Simulation summary

alpha-aluminum(III) oxide (space group R3̄c, #167), pair made of an Al vacancy and Si replacing Al, charge +1, spin 3/2, about C3 symmetry, nucleus: Al with 6 O at 1.80 to 2.07 Å, 1.94 Å from the atom with the most spin, mean of 3 alike
functional: HSE06
remark: the ground state is unsure
²⁷Al quadrupolar coupling constant: 2.56 MHz
EFG asymmetry (Vxx − Vyy)/Vzz: 0.58
spin-up minus spin-down electron count in the atom's Voronoi cell: -0.006 electrons
local s-channel spin population (PAW-sphere projection): -0.002 electrons
Np↑ − Np↓ in the atom's PAW sphere: -0.003 electrons
d-projected spin magnetization within the atom's PAW sphere: -0.001 electrons

aluminium nitride, C replacing N, charge +2, spin 1/2, about Cs symmetry, nucleus: Al with 4 N at 1.86 to 2.01 Å, 3.02 Å from the atom with the most spin, mean of 2 alike
functional: HSE06
remark: this charge is never the stable one; the ground state is unsure
²⁷Al quadrupolar coupling constant: 10.5 MHz
EFG asymmetry (Vxx − Vyy)/Vzz: 0.40
spin-up minus spin-down electron count in the atom's Voronoi cell: 0.013 electrons
local s-channel spin population (PAW-sphere projection): 0.003 electrons
Np↑ − Np↓ in the atom's PAW sphere: 0.006 electrons
d-projected spin magnetization within the atom's PAW sphere: 0.002 electrons